DFT results

Crystal; Symmetry; Method; Result
HZO; P21/c, monoclinic; r²SCAN+rVV10; V/N 12.6 Å3/atom
FeTe6O13; R-3, rhombohedral; r²SCAN+U; minimum optical vibrational frequency 34 cm-1